Simulation summary

Compound & Space group & Case & Theory & Remark & Result \\
\hline
surface reaction IrF_ad → Ir_ad + F_ad on Si/Ir(111) (Si precoverage 16.5 atoms nm⁻²) & - & periodic surface cell of 1.03 square nanometres & rev-vdW-DF2 & this method puts whole depositions too far uphill; the surface itself rearranges; the layer rearranges into a lower form than its reference; the layer has a lower arrangement that the search missed; the layer is metastable & ΔE$_{r}$ (each adsorbed species calculated separately) -1.53 eV \\
α-quartz silicon(IV) oxide & P3$_{2}$21, no. 154 & Nb-for-Si substitution (Nb$_{\mathrm{Si}}$), charge -1, spin 1, about C2 symmetry, nucleus: Si with 4 O at 1.58 to 1.63 Å, 3.2 Å from the atom with the most spin, mean of 2 alike & r²SCAN on HSE06 geometries & the isotropic part lacks core polarization & Fermi-contact hyperfine coupling a for silicon-29 -9.34 MHz; b(²⁹Si) (A∥ = a + 2b) -0.75 MHz \\
alpha-aluminum(III) oxide & - & interstitial H atom (H$_{\mathrm{i}}$), charge state -1 & r²SCAN & such values missed their lab check & initial-state O 1s core-level binding-energy shift relative to the perfect crystal, averaged over 6 atoms 2.1 Å from the defect center -0.53 eV; initial-state O 1s core-level binding energy shift relative to the pristine crystal for an atom 3.3 Å from the defect center -0.30 eV; initial-state O 1s core-level binding-energy shift relative to the perfect crystal, averaged over 6 atoms 3.5 Å from the defect center -0.54 eV \\
CaF$_{2}$(111) facet & - & ligand transfer F* + Al(CH3)3 → CH3* + AlF(CH3)2, which hands CH3 to a top Ca atom (originally bonded to 7 F), in-plane supercell area: 1.52 nm2 & r²SCAN+rVV10 & not checked against measurements & adsorption energy E$_{ads}$ prior to reaction, with negative values for exothermic adsorption -1.60 eV \\
gas-phase dissociative electron attachment e⁻ + Ta(SiMe3)Cl4 → TaCl4⁻ + SiMe3 & - & - & B2GP-PLYP-D3(BJ)//ωB97X-D3(BJ) & not checked against measurements; a ground state's spin is unsure & thermochemical reaction threshold ΔE(0 K) 0.55 eV \\
CH$_{3}$CHCHC adspecies on the Al termination of CuAl$_{2}$(001) (theta phase) & - & - & rev-vdW-DF2 & - & shortest interfacial C–Al bond, adsorbate C to surface Al 2.00 Å; longest C-C bond length in the adsorbate 1.53 Å; largest C-H bond length inside the adsorbate 1.11 Å \\
Al(CH3CH(CH2)CH3)2(CH3O) adsorbed on Al-terminated Al3Ta(110) & - & - & detailed balance with unit sticking on RPBE//rev-vdW-DF2 & the same calculation in rev-vdW-DF2 missed its lab check on binding energies; a bond is so stretched that an adsorbate may be little more than its pieces; some starts fell apart, so it may be short-lived & log10 k$_{des}$ (s⁻¹) at 200 °C 11.8; log10 k$_{des}$ (s⁻¹) at 300 °C 13.1; log10 k$_{des}$ (s⁻¹) at 400 °C 13.9 \\
surface-bound atomic hydrogen on niobium (110) & - & hydrogen in the energetically favored site, area density 1.6 nm⁻² & rev-vdW-DF2 & - & H local vibrational mode (LVM) frequency, lowest of three, host frozen 860 1/cm; H vib. freq. (fixed host, 2nd highest of 3 modes) 965 1/cm; H vib. freq. (fixed host, max. of 3 modes) 977 1/cm \\
adsorbate-free W(110) & - & C atom (in C6H5CoO; bonded to O and Co, and to 3 W of the surface) of the adsorbed product of the step CoCp(CO)2 → Co(C5H5)(CO)* + CO*, 0.88 nm⁻² coverage & r²SCAN+rVV10 & the product may have lower forms & C–O bond length 1.32 Å; C–Co bond length 1.92 Å; minimum C–W bond distance to the substrate 2.09 Å; d$_{max}$(C–W_surf) 2.27 Å; height along the surface normal, measured from the adsorbate-free slab's topmost heavy atom 1.5 Å \\
clean ($\bar{1}$11) facet of m-ZrO$_{2}$ & - & ligand transfer O* + CCl4 → O-CCl3* + Cl*, which hands Cl to a top Zr atom (originally bonded to 6 O), in-plane supercell area: 1.33 nm2 & RPBE//r²SCAN+rVV10 & not checked against measurements; the barrier may be largely the molecule's release from another site; the ligand ends on another atom; the saddle may be that of another motion & E(TS) − E(adsorbed state) 1.31 eV; apparent activation barrier relative to the separated reactants 1.66 eV; E$_{a}$,rev 3.02 eV; effective barrier, defined as the largest rise from any state to a later state 1.66 eV \\
tBuCOOH adsorbed on bare Mo(110) & - & not dissociated, surface concentration 0.89E14 cm-2 & vdW-DF2 & - & closest bonding distance of adsorbate C to surface Mo 2.28 Å \\
interstitial H at the Σ3 (112)[1-10] symmetric tilt grain boundary in CsCl-type RuAl & - & most stable site, one solute atom per 0.87 nm² & r²SCAN & the host has moments that may be an artifact & nearest Ru neighbour distance from the H solute 1.80 Å; nearest Al neighbour distance from the H solute 2.03 Å; Bader charge on the H solute atom -0.45 e; V$_{Voronoi}$ of the H solute 7.8 Å^3 \\
2Si+1Ga-backed N dangling-bond trap near Si$_{3}$N$_{4}$ on polar-face GaN & - & 1.1 Å into the amorphous Si3N4 from interface 1, the Ga face, (0001), of GaN against Si3N4, total charge 0, reaction: N• + H2 → N-H + H & HSE06 & one path at one site in one model; the released atom ends up bonded, not free; an end point may not be fully relaxed; more than one step, with one saddle converged; the path dips below its end; the products have a lower arrangement; not checked against measurements & activation energy of the reverse reaction 1.24 eV \\
vapor-phase ligand metathesis of MoF$_{6}$ with BCl$_{3}$ giving MoClF$_{5}$ and BCl$_{2}$F & - & - & ωB97X-D3(BJ) & - & Mo–F bond distance (reacting bond, first reactant) 1.82 Å; Mayer bond order of the reacting Mo-F bond in the first reactant 0.97; Hirshfeld atomic charge on molybdenum in reactant 1 1.15 e; r(B-Cl) for the reacting bond of reactant 2 1.74 Å; Mayer bond order (MBO) of the reactive B–Cl bond in the second reactant 1.33; q$_{Hirshfeld}$(B) in reactant 2 0.16 e \\
clean copper (111) surface & - & reaction RuCp2 → C10H9Ru* + H* (by C-H scission; RuCp2 = bis(cyclopentadienyl)ruthenium) at a full inhibitor layer of butylphosphonic acid (bound by BuPO3H2 → PC4H10O3* + ½ H2; 5.4 per nm²), at a gas pressure of 10 Pa, in a 1.48 nm² simulation cell & transition-state theory on r²SCAN+rVV10 & not checked against measurements; a surface atom is drawn up, over an unknown barrier; an inhibitor lifts off the surface, over an unknown barrier; from a constrained structure, not a true saddle; includes a rearrangement of the surface; the inhibitors move aside, over an unknown barrier; with estimated vibrations & k$_{B}$ T² d ln k/dT for the reaction from the adsorbed state at 250 °C 4.23 eV; log10 of the frequency factor for reaction of the adsorbed molecule in s⁻¹ at 250 °C 12.7; log10[k(250 °C)/s⁻¹] for the adsorbed precursor state reacting -28.0; decadic logarithm of the reaction probability per incident molecule at 250 °C -41.1 \\
orthorhombic Li1 Rh3 & Imm2, no. 44 & relaxed using the r2SCAN functional, a the shortest axis and b the longest & HSE06 & - & Fermi velocity averaged over the Fermi surface 7.51 ×10⁵ m/s \\
gallium mononitride (GaN) & - & Ti-for-Ga substitution (Ti$_{\mathrm{Ga}}$), ground-state structure at each charge state q & HSEsol & not checked against measurements & lowest eigenvalue of the elastic dipole tensor in charge state +1, with the Fermi level at the VBM (positive for lattice expansion) -1.0 eV; elastic dipole P$_{mid}$ (intermediate eigenvalue, positive for outward expansion of the crystal), charge +1, E$_{F}$ = VBM 3.9 eV; largest elastic dipole eigenvalue at charge +1, Fermi energy at the valence-band maximum (positive if the lattice expands) 3.9 eV \\
cubic scandium trialuminide (Al$_{3}$Sc) & Pm$\bar{3}$m, no. 221 & Na diffusion by exchange with a vacancy, replacing aluminum, with an aluminum-site vacancy as its partner & optB86b-vdW on r²SCAN geometries & not checked against measurements; activation energies built on it missed their lab check & barrier to long-range 3D migration 0.96 eV; energy of the highest solute–vacancy exchange transition state above the lowest-energy solute–vacancy pair 0.25 eV \\
elementary step CH$_{3}$NCH$_{2}$* + O* → CH$_{3}$NCH* + OH* on Ru(0001) & - & - & harmonic transition-state theory on r²SCAN+rVV10//rev-vdW-DF2 & the same calculation in rev-vdW-DF2 missed its lab check on barriers & log10 of the forward rate constant in site⁻¹ s⁻¹ at 200 °C and unit coverages 0.5; log10 of the forward rate constant in site⁻¹ s⁻¹ at 300 °C and unit coverages 2.8; log10 of the forward rate constant in site⁻¹ s⁻¹ at 400 °C and unit coverages 4.4; log10 k$_{b}$ (s⁻¹ per site, unit coverages) at 300 °C 3.8 \\
gas-phase dissociative ionization e⁻ + SnPhCl3 → SnPhCl2⁺ + Cl + 2 e⁻ & - & - & PBE0-D3(BJ)//ωB97X-D3(BJ) & not checked against measurements & thermochemical reaction threshold ΔE(0 K) 11.08 eV \\
gas-phase dissociation ZrF4(C2H4)⁺ (in loosely held pieces) → ZrF3(C2H4) + F⁺ & - & - & ωB97M-V//ωB97X-D3(BJ) & not checked against measurements & dissociation energy (T = 0 K) 13.33 eV \\
the gas-phase reaction TaF4(OEt) → TaF3(OEt) + F & - & - & a collision-limit estimate on CCSD(T)//PBE0-D3(BJ) & not checked against measurements & upper bound on log10(k∞/s⁻¹) at 200 °C -47.9; upper bound on log10(k∞/s⁻¹) at 300 °C -36.5; upper bound on log10(k∞/s⁻¹) at 400 °C -28.5 \\
single Co adatom on one layer of pseudomorphic Ru on Ta(110) & - & - & r²SCAN+rVV10 & this method missed its lab check on metal adatoms; it's partly embedded in the top layer; functionals disagree on its spin; the slab's magnetism may be an artefact; the clean slab's structure differs between functionals; the added element's arrangement is assumed & adsorption energy referenced to the isolated gas-phase atom (negative if bound) -4.394 eV \\
polar orthorhombic (Pca21) HfO2 with Ti on 9.38% of the cation sites & - & stress-free, one quasi-random Hf29Ti3O64 cell, uniform polarization reversal with oxygen crossing the cation planes, through Pbcm & r²SCAN & not checked against measurements & ΔE$_{sw}$ (switching barrier) 161.2 meV per formula unit; reaction energy of polarization switching, E$_{final}$ − E$_{initial}$, without dopant rearrangement 0.2 meV per formula unit; ferroelectric polarization P$_{s}$ along c, half of the total reversal 2P_s 73.8 μC cm⁻² \\
O_i defect in amorphous In-Ga-Zn oxide, cation ratio In:Ga:Zn = 3:1:1 & - & at a site where it rests at charge 0 as a peroxide ion, with O bonded to In at 2.16 Å, In at 2.19 Å, and O bonded to In at 2.16 Å, In at 2.19 Å, Zn at 2.48 Å & DD-PBE0 & a learned potential made the glass; not checked against measurements, and a related check on crystals missed; a single hole may be bound too weakly; one site in one model & (-/0) level's depth below the conduction band minimum 0.89 eV; (2-/-) level's depth below the conduction band minimum 1.04 eV; (-/0) level relative to the valence band maximum 2.01 eV; (2-/-) level relative to the valence band maximum 1.86 eV \\
polar orthorhombic HfO$_{2}$ (space group Pca2_1) with 3.12% of the cations replaced by Sc and 3.12% by Ta & - & zero external stress, single Hf$_{30}$ScTaO$_{64}$ SQS cell, concerted ferroelectric switching by O migration across the cation layers via Pbcm & r²SCAN & the same calculation in r2SCAN+rVV10 missed its lab check; real films switch at far lower fields & intrinsic E$_{c}$ from the steepest slope of the path (forward) 18.5 MV/cm; homogeneous-switching coercive field from the path's steepest slope, backward 18.5 MV/cm \\
gas-phase dissociative electron attachment e⁻ + W(tBu)Cl5 → W(tBu)Cl4⁻ + Cl & - & - & B2GP-PLYP-D3(BJ)//ωB97X-D3(BJ) & not checked against measurements & thermochemical reaction threshold ΔE(0 K) -0.73 eV \\
neutral La atom interacting with a neutral Hg atom in vacuum & - & classical trajectories on the repulsive branch of the lowest potential curve found, at the stated c.m. energy & scalar-relativistic Hartree-Fock & not checked against measurements & momentum-transfer cross section at 100 eV 6.13 Å²; momentum-transfer cross section at 300 eV 3.97 Å²; momentum-transfer cross section at 1000 eV 2.34 Å²; momentum-transfer cross section at 3000 eV 1.31 Å² \\
gas-phase reaction Co(allyl)(CO)3 → Co(allyl)(CO)2 + CO & - & - & a collision-limit estimate on PBE0-D3(BJ) & not checked against measurements & upper bound on log10(k∞/s⁻¹) at 200 °C 6.7; upper bound on log10(k∞/s⁻¹) at 300 °C 8.7; upper bound on log10(k∞/s⁻¹) at 400 °C 10.0 \\
reaction cyclo[CH2CH2CH2CH2CH2CH]* → cyclo[CH2CH2CH2CH2CHCH]* + H* on Al-terminated γ-TiAl(110) & - & - & harmonic transition-state theory on r²SCAN+rVV10//rev-vdW-DF2 & the same calculation in rev-vdW-DF2 missed its lab check on barriers; the slab's lower magnetic state isn't used & log10 of the forward rate constant in s⁻¹ at 200 °C 3.2; log10 of the forward rate constant in s⁻¹ at 300 °C 5.0; log10 of the forward rate constant in s⁻¹ at 400 °C 6.3; log10 k$_{b}$ (s⁻¹ per site, unit coverages) at 300 °C 1.7 \\
reactant complex of the gas-phase reaction Hf(N(CH3)2)3Cp + C6H5OH → Hf(OC6H5)(N(CH3)2)3 + CpH & - & singlet; second reactant: a molecular model of a phenolic hydroxyl; surface modeled: an oxidised carbon mask, or a resist & ωB97X-D3(BJ) & - & H-C internuclear distance for the bond formed in going from reactants to products 2.96 Å; Mayer bond order of the new H–C bond made by the reaction 0.00 \\
dissociative electron capture by gaseous FeF(CO)$_{2}$ to give Fe(CO)$_{2}$ + F⁻ & - & - & B2GP-PLYP-D3(BJ)//ωB97X-D3(BJ) & not checked against measurements; the double hybrid and the other functionals disagree; a ground state's spin is unsure; spin-contaminated & thermochemical reaction threshold ΔE(0 K) 0.83 eV \\